Formula  Symmetry  System  Method  Remark  Lattice thermal conductivity at 300 K (free paths limited by boundaries to 20 nm) [W/(m K)]  Lattice thermal conductivity at 300 K (free paths limited by boundaries to 100 nm) [W/(m K)]  Lattice thermal conductivity at 300 K (free paths limited by boundaries to 1000 nm) [W/(m K)]
3C-SiC  F-43m  interstitial P, charge +5, no free-carrier scattering, 1e20 defects/cm³  HSE06 (partly with r2SCAN force constants) + T-matrix and Boltzmann transport  the same calculation in r2SCAN missed its lab check on dopants that give free carriers; the defect's scattering is probably a little low; may not be converged in the phonon mesh  26.5  57.2  119